Computed values

## BaGaAlSe4 (barium gallium aluminum selenide) (space group P4/nbm, #125), under biaxial strain of +0.75% in the (001) plane
r2SCAN+D3(BJ)-ATM+SOC results
mean atomic volume: 29.1 A^3/atom

## GaAl3N2P2 (space group P3m1, #156), under biaxial strain of +3% in the (0001) plane
HSE12s results
calculated electronic band gap: 0.33 eV

## TiW3CN3 (space group P-6m2)
DFT-r2SCAN results
calculated electronic band gap: 0.00 eV

## Rb4Li2BiSb (rubidium lithium bismuth antimonide) (space group Amm2, #38), under uniaxial strain of +3% in the [001] direction, other dimensions fixed
DFT-PBEsol results
E_strained − E_unstrained: 2.397 meV per atom
σ_uniaxial (tensile > 0): 0.634 GPa

## ZnMoN2 (space group P63/mmc), -1.5% biaxial strain in the (10-10) plane
DFT-HSE06 results
remark: without LO-TO splitting
highest-frequency Γ mode without LO–TO splitting: 797 1/cm

## GaAsS4 (space group I-4, #82)
DFT-HSE06 results
calculated electronic band gap: 2.89 eV

## CdY2SiO6 (space group R-3, #148)
AM05 results
me*: 0.47 m_0

## ordered Mg0.25Zn0.75O (space group P-43m, #215)
DFT-PBEsol results
aggregate shear-wave velocity VS: 2.843 km s⁻¹
Debye temperature from elastic constants: 418.5 K